First-principles data

- wurtzite ZnO (space group P6$_3$mc, no. 186), Na atom occupying a Zn lattice site neighboring a S atom occupying an O lattice site (Na$_\text{Zn}$–S$_\text{O}$), charge 0, spin 1/2, about C3v symmetry, nucleus: Zn with 4 O at 1.98 Å, 3.15 Å from the atom with the most spin: HSE06 (remark: this charge is never the stable one; the isotropic part lacks core polarization) ⁶⁷Zn isotropic hyperfine interaction A$_{iso}$ -8.16 MHz, axial hyperfine parameter b(⁶⁷Zn) (where A∥ = a + 2b) 0.14 MHz